Simulation summary

At the r²SCAN level, TiRu2CN2 in #164 shows a cell volume per atom of 9.9 Å³ per atom.
According to GFN1-xTB (tight binding), Ga2AlP3 in #36 has a cell volume per atom of 22.1 Å³ per atom.